Task: estimate the PBEsol result for B1 lanthanum monoselenide (+1.5% biaxial strain in the (001) plane) (remark: without LO-TO splitting).
Answer: highest phonon wavenumber at q = 0 (without LO–TO splitting) 190 cm^-1